Computed values

Within PET-MAD-S 1.6 (machine-learned potential), Au2Ag8InSb [C2/m] (remark: without LO-TO splitting) is found to have an ω_max(Γ) of 149 cm^-1.
Nb3B4 [Immm] (-1.6% biaxial strain in the (100) plane) was studied in DFT (PBEsol), where its lowest optical phonon frequency at Γ (imaginary shown as negative) equals 202.1 cm^-1.
NaHS [P21/m] was studied in DFT-LDA, where its calculated smallest valence-to-conduction band gap at the same k-point equals 3.092 eV.
Within PET-OMat-S (machine-learned potential), V2Co3Ni [Cmmm] is found to have an average volume per atom of 11.2 Å³ per atom.
Within DFT (PBEsol), Si₅C₃Ge₂ [I4̄m2, tetragonal] is found to have a density of states N(E) averaged over approximately E_F ± 0.2 eV of 0.164 states/eV per atom.
the Zn-Pd-Al compound ZnPd₅Al₄ [P4/mmm, tetragonal] was studied in r2SCAN meta-GGA, where its density of states N(E) averaged over approximately E_F ± 0.2 eV equals 0.311 states/eV per atom.
Ti₂Na₂RbCsO₆ [Amm2, orthorhombic] was studied in HSE06 hybrid DFT, where its calculated band gap equals 5.29 eV.
ScHfSnN (scandium hafnium tin nitride) [P3̄m1, trigonal] was studied in HSE12+SOC, where its average volume per atom equals 16.6 Å³ per atom.
the Ti-Ir-Co-Al compound Ti₃Ir₂CoAl₃ [P6̄2m, hexagonal] was studied in HSE06 hybrid DFT, where its enthalpy of formation equals -0.86 eV per atom.
Within PET-OMat-S (machine-learned potential), the Ni-In-Sn compound Ni₂InSn [P4/mmm, tetragonal] is found to have an arithmetic mean of the Voigt and Reuss shear moduli of 24.45 GPa, a Hill-averaged Young's modulus of 68.42 GPa, a highest Γ-point phonon frequency of the simulation cell of 185.9 cm^-1, a Poisson's ratio (Hill) of 0.399, a polycrystalline longitudinal sound velocity of 3.972 km/s and an isotropic aggregate V_S of 1.628 km/s.
NiZn2Si [I-4m2] was studied in PET-OMat-S (machine-learned potential) (remark: without LO-TO splitting), where its ω_max(Γ) equals 243 cm^-1.
Within WC, In₂LaNC₂ [P3̄m1, trigonal] is found to have an elastic constant C33 of 183.3 GPa, an elastic constant C44 of 40.02 GPa, a Poisson's ratio (Hill) of 0.332, a polycrystalline longitudinal sound velocity of 5.012 km/s, an isotropic aggregate V_S of 2.512 km/s and a θ_D from elastic constants of 338.2 K.